First-principles data

1. La/Nb co-doped tetragonal Hf₀.₅Zr₀.₅O₂ (P42/nmc) with 12.5% La and 12.5% Nb on the cation sites, σ = 0, single SQS configuration, Hf₁₂Zr₁₂La₄Nb₄O₆₄: hybrid DFT (HSE06) (remark: the same calculation in r2SCAN+rVV10 missed its lab check; the tetragonal cell is distorted, and is tetragonal only on average) ε_r^S (static, mean) 33.7, minimum principal value of the static relative permittivity tensor at fixed strain 20.6, intermediate principal value of the clamped static dielectric tensor 34.7, largest eigenvalue of the static dielectric tensor at fixed strain 45.7
2. Pca2₁ Hf₀.₅Zr₀.₅O₂ with 6.25% Ga on cation sites, compensated by vacancies on 1.56% of O sites, σ = 0, single SQS configuration, Hf₁₅Zr₁₅Ga₂O₆₃: hybrid DFT (HSE06) ε_r^S (static, mean) 24.3, long-axis (a) static dielectric constant, strain-clamped 19.8, strain-clamped static dielectric constant ε_bb 25.3, ε_c at fixed strain (static, polar axis) 27.8
3. tetragonal (P42/nmc) ZrO2 with In on 12.5% of the cation sites and Nb on 12.5% of the cation sites, stress-free, one quasi-random Zr24In4Nb4O64 cell: r2SCAN+rVV10 (remark: this method missed its lab check; functionals disagree widely) ε_r^S (static, mean) 58.4, minimum principal value of the static relative permittivity tensor at fixed strain 18.4, intermediate principal value of the clamped static dielectric tensor 62.9, largest eigenvalue of the static dielectric tensor at fixed strain 93.9
4. monoclinic HfO₂, space group P21/c, with Gd on 6.25% and Ta on 6.25% of cation sites, σ = 0, single SQS configuration, Hf₂₈Gd₂Ta₂O₆₄: r2SCAN+rVV10 ε_r^S (static, mean) 18.0, minimum principal value of the static relative permittivity tensor at fixed strain 14.6, intermediate principal value of the clamped static dielectric tensor 19.0, largest eigenvalue of the static dielectric tensor at fixed strain 20.6
5. t-Hf₀.₅Zr₀.₅O₂:Eu (P42/nmc) with 6.25% Eu on the cation sublattice and 1.56% charge-compensating V_O on the O sublattice, σ = 0, single SQS configuration, Hf₁₅Zr₁₅Eu₂O₆₃: DFT (r2SCAN) (remark: the same calculation in r2SCAN+rVV10 missed its lab check; the tetragonal cell is distorted, and is tetragonal only on average) ε_r^S (static, mean) 40.5, minimum principal value of the static relative permittivity tensor at fixed strain 21.4, intermediate principal value of the clamped static dielectric tensor 45.9, largest eigenvalue of the static dielectric tensor at fixed strain 54.1
6. P21/c-ZrO₂, at the equilibrium lattice parameters: r2SCAN+rVV10 ε_r^S (static, mean) 19.8, minimum principal value of the static relative permittivity tensor at fixed strain 16.1, intermediate principal value of the clamped static dielectric tensor 20.7, largest eigenvalue of the static dielectric tensor at fixed strain 22.5
7. ZrO₂:Ba (3.12 cat%) in the monoclinic P21/c phase with compensating V_O on 1.56% of sites, lattice-matched to the polar phase's (001) plane under +1% biaxial strain, own minimum-energy orientation, cation disorder from a single Zr₃₁BaO₆₃ SQS: DFT-LDA (remark: not checked against measurements) ε_r^S (static, mean) 20.4, ε_⊥ at constant strain (long axis ∥ film normal, twofold axis in the film plane) 16.9, ε_∞ (mean) 5.30, minimum principal value of the static relative permittivity tensor at fixed strain 16.6, intermediate principal value of the clamped static dielectric tensor 22.1, largest eigenvalue of the static dielectric tensor at fixed strain 22.5
8. cation–anion co-doped tetragonal HfO₂ (P42/nmc) with Al on 12.5% of cation sites and F on 6.25% of anion sites, σ = 0, single SQS configuration, Hf₂₈Al₄O₆₀F₄: r2SCAN+rVV10 (remark: this method missed its lab check; the tetragonal cell is distorted, and is tetragonal only on average; the cell is held, and may deform if free; functionals disagree widely) ε_r^S (static, mean) 33.3, minimum principal value of the static relative permittivity tensor at fixed strain 17.7, intermediate principal value of the clamped static dielectric tensor 39.8, largest eigenvalue of the static dielectric tensor at fixed strain 42.4
9. P21/c monoclinic HfO₂ with 6.25% Al and 3.12% Ce cation-site substitution and 1.56% compensating O-site vacancies, σ = 0, single SQS configuration, Hf₂₉Al₂CeO₆₃: r2SCAN+rVV10 ε_r^S (static, mean) 18.1, minimum principal value of the static relative permittivity tensor at fixed strain 15.5, intermediate principal value of the clamped static dielectric tensor 19.1, largest eigenvalue of the static dielectric tensor at fixed strain 19.6
10. TiO₂ in the rutile structure with Ti partially replaced by Al and Sb (1 and 1, respectively, in 16 formula units), lowest arrangement found, stress-free, space group Fmm2, the ideal rutile cell's axes a ≤ b, single domain at 0 K and fixed strain: r2SCAN+rVV10 with PBEsol's Born charges and ε∞ (remark: this method missed its lab check; functionals disagree over twofold along one direction; the cell is polar, so this may be a frozen ferroelectric's response; undoped rutile TiO2 comes out much too soft) Tr(ε_static)/3 204, a-axis static dielectric constant 172, zero-frequency dielectric constant for E ∥ b 172, static dielectric constant along c 266
11. P42/nmc-phase ZrO₂ with 6.25% Gd and 6.25% Sc cation substitution, compensated by vacancies on 3.12% of the O sites, σ = 0, single SQS configuration, Zr₂₈Gd₂Sc₂O₆₂: DFT (r2SCAN) (remark: the same calculation in r2SCAN+rVV10 missed its lab check; the tetragonal cell is distorted, and is tetragonal only on average) ε_r^S (static, mean) 33.1, minimum principal value of the static relative permittivity tensor at fixed strain 28.5, intermediate principal value of the clamped static dielectric tensor 29.4, largest eigenvalue of the static dielectric tensor at fixed strain 41.4
12. Sc/Ta co-doped tetragonal Hf₀.₅Zr₀.₅O₂ (P42/nmc) with 3.12% Sc and 3.12% Ta on the cation sites, σ = 0, single SQS configuration, Hf₁₅Zr₁₅ScTaO₆₄: r2SCAN+rVV10 (remark: this method missed its lab check; functionals disagree widely) ε_r^S (static, mean) 98.4, minimum principal value of the static relative permittivity tensor at fixed strain 17.9, intermediate principal value of the clamped static dielectric tensor 107.6, largest eigenvalue of the static dielectric tensor at fixed strain 169.8
13. undoped tetragonal Hf₀.₇₅Zr₀.₂₅O₂ (P42/nmc) with charge-uncompensated vacancies on 3.12% of O sites, σ = 0, single SQS configuration, Hf₂₄Zr₈O₆₂: hybrid DFT (HSE06) (remark: the same calculation in r2SCAN+rVV10 missed its lab check; functionals disagree widely) ε_r^S (static, mean) 71.8, minimum principal value of the static relative permittivity tensor at fixed strain 17.8, intermediate principal value of the clamped static dielectric tensor 95.7, largest eigenvalue of the static dielectric tensor at fixed strain 101.8
14. monoclinic P21/c ZrO₂ with 6.25% Sc substitution on the cation sublattice and, on the O sublattice, 1.56% charge-compensating plus 3.12% uncompensated vacancies, σ = 0, single SQS configuration, Zr₃₀Sc₂O₆₁: DFT (r2SCAN) (remark: not checked against measurements) ε_r^S (static, mean) 20.1, ε_∞ (mean) 5.40, minimum principal value of the static relative permittivity tensor at fixed strain 17.1, intermediate principal value of the clamped static dielectric tensor 20.9, largest eigenvalue of the static dielectric tensor at fixed strain 22.3
15. N-doped monoclinic Hf₀.₅Zr₀.₅O₂ (P21/c) with N on 6.25% of anion sites and charge-compensating vacancies on 3.12% of O sites, σ = 0, single SQS configuration, Hf₁₆Zr₁₆O₅₈N₄: DFT (PBEsol) ε_r^S (static, mean) 19.1, minimum principal value of the static relative permittivity tensor at fixed strain 16.6, intermediate principal value of the clamped static dielectric tensor 20.1, largest eigenvalue of the static dielectric tensor at fixed strain 20.6
16. Si-doped monoclinic Hf₀.₅Zr₀.₅O₂ (P21/c) with 6.25% of cation sites substituted, lattice-matched to the polar phase's (111) plane under +1% biaxial strain, own minimum-energy orientation, cation disorder from a single Hf₁₅Zr₁₅Si₂O₆₄ SQS: r2SCAN+rVV10 (remark: not checked against measurements; the monoclinic phase is strongly distorted) ε_r^S (static, mean) 27.0, static permittivity normal to the film at fixed strain, with its long axis at about 55° to the film's normal, its twofold axis at about 55° to the film's normal and the normal within its acute angle 22.8, ε_∞ (mean) 4.64, minimum principal value of the static relative permittivity tensor at fixed strain 17.8, intermediate principal value of the clamped static dielectric tensor 25.7, largest eigenvalue of the static dielectric tensor at fixed strain 37.4
17. perovskite-type SrTiO₃ with 2 Gd and 1 vacancy, both on the Sr sublattice, per 4 formula units, most stable configuration found, fully relaxed, Pm symmetry, pseudocubic a ≤ b ≤ c, clamped single-domain values at 0 K: DFT-LDA (remark: the same calculation in r2SCAN+rVV10 missed its lab check; the cell is polar, so this may be a frozen ferroelectric's response; omits the quantum motion that keeps real SrTiO3 non-polar) Tr(ε_static)/3 52.7, a-axis static dielectric constant 51.7, zero-frequency dielectric constant for E ∥ b 36.5, static dielectric constant along c 70.0
18. Pca2₁ Hf₀.₅Zr₀.₅O₂ with 12.5% La on cation sites, compensated by vacancies on 3.12% of O sites, (111) film, equibiaxial strain 0%, one SQS realization, cell contents Hf₁₄Zr₁₄La₄O₆₂: DFT (r2SCAN) (remark: not checked against measurements) ε_r^S (static, mean) 28.2, ε_⊥ (static, normal to the film plane, fixed strain) 27.0, ε_∞ (mean) 4.78, long-axis (a) static dielectric constant, strain-clamped 24.7, strain-clamped static dielectric constant ε_bb 27.1, ε_c at fixed strain (static, polar axis) 32.8
19. TiO₂ (structure type: anatase), single-domain I41/amd film, (001) orientation, biaxial strain of +0.5%, a ≤ b along the ideal anatase axes, fixed cell at 0 K: DFT (PBEsol) (remark: the same calculation in r2SCAN+rVV10 missed its lab check) Tr(ε_static)/3 57.9, static ε_r perpendicular to the film surface 29.4, a-axis static dielectric constant 72.1, zero-frequency dielectric constant for E ∥ b 72.1, static dielectric constant along c 29.4
20. Pca2₁ Hf₀.₅Zr₀.₅O₂ with 6.25% La on cation sites, compensated by vacancies on 1.56% of O sites, σ = 0, single SQS configuration, Hf₁₅Zr₁₅La₂O₆₃: hybrid DFT (HSE06) ε_r^S (static, mean) 23.8, long-axis (a) static dielectric constant, strain-clamped 20.9, strain-clamped static dielectric constant ε_bb 24.9, ε_c at fixed strain (static, polar axis) 25.7
21. anatase TiO2 with 1 Si for Ti in 8 formula units, (001) film at +2% biaxial strain, space group P-42m, the ideal anatase cell's axes a ≤ b, single domain at 0 K and fixed strain: DFT-LDA (remark: the same calculation in r2SCAN+rVV10 missed its lab check) Tr(ε_static)/3 50.8, static ε_r perpendicular to the film surface 23.0, a-axis static dielectric constant 64.7, zero-frequency dielectric constant for E ∥ b 64.7, static dielectric constant along c 23.0
22. t-HfO₂:Mg (P42/nmc) with 3.12% Mg on the cation sublattice and 1.56% charge-compensating V_O on the O sublattice, lattice-matched to the polar phase's (111) plane under -3% biaxial strain, own minimum-energy orientation, cation disorder from a single Hf₃₁MgO₆₃ SQS: DFT (PBEsol) (remark: the same calculation in r2SCAN+rVV10 missed its lab check; the tetragonal cell is distorted, and is tetragonal only on average) ε_r^S (static, mean) 19.4, zero-frequency out-of-plane permittivity, strain-clamped, with the fourfold axis roughly 55° from the film normal 15.6, minimum principal value of the static relative permittivity tensor at fixed strain 15.4, intermediate principal value of the clamped static dielectric tensor 18.6, largest eigenvalue of the static dielectric tensor at fixed strain 24.3
23. t-Hf₀.₅Zr₀.₅O₂:Lu (P42/nmc) with 6.25% Lu on the cation sublattice and 1.56% charge-compensating V_O on the O sublattice, σ = 0, single SQS configuration, Hf₁₅Zr₁₅Lu₂O₆₃: DFT (PBEsol) (remark: the same calculation in r2SCAN+rVV10 missed its lab check) ε_r^S (static, mean) 49.8, minimum principal value of the static relative permittivity tensor at fixed strain 21.5, intermediate principal value of the clamped static dielectric tensor 58.6, largest eigenvalue of the static dielectric tensor at fixed strain 69.2
24. polar orthorhombic (Pca21) Hf0.5Zr0.5O2 with La on 6.25% of the cation sites and compensating vacancies on 1.56% of the O sites, (001) film at +2% biaxial strain, one quasi-random Hf15Zr15La2O63 cell: DFT-LDA (remark: not checked against measurements) ε_r^S (static, mean) 25.7, ε_⊥ (static, normal to the film plane, fixed strain) 26.3, ε_∞ (mean) 5.28, long-axis (a) static dielectric constant, strain-clamped 22.4, strain-clamped static dielectric constant ε_bb 28.4, ε_c at fixed strain (static, polar axis) 26.3